DFT results

We ran r²SCAN on an In atom (bonded to 6 O; 3.88 Å from the defect) at interstitial H (charge -1; as H on metal; nearest metals In at 1.9 Å, In at 2.0 Å, In at 2.2 Å, In at 3.2 Å and Zn at 3.3 Å) in amorphous In-Zn-O with In:Zn = 5:1 (remark: not checked against measurements; a learned potential made the glass; usually not the lowest form at this charge; without the cell's charged background, about 0.2 eV higher per unit of positive charge; with the core hole its sign may differ) and found that its initial-state In 1s binding-energy shift (relative to its element's mean in the defect-free film) is -0.29 eV and its initial-state In 1s binding-energy shift (relative to the same atom without the defect) is -0.49 eV.

We ran r²SCAN on an In atom (neighbours O at 2.00, 2.10, 2.12 and 2.21 Å; H at 1.96 Å; nearest metal In at 3.05 Å; 1.96 Å from the defect) at an O vacancy holding one H (charge +1; as H on metal; the missing O was bonded to 4 In; nearest metals In at 2.2 Å, In at 2.2 Å, In at 2.3 Å, In at 2.3 Å and In at 3.4 Å) in amorphous In-Ga-Zn oxide (In:Ga:Zn = 10:1:1) (remark: not checked against measurements; a learned potential made the glass; without the cell's charged background, about 0.2 eV higher per unit of positive charge; with the core hole its sign may differ) and found that its initial-state In 1s binding-energy shift (relative to its element's mean in the defect-free film) is 0.34 eV and its initial-state In 1s binding-energy shift (relative to the same atom without the defect) is 0.38 eV.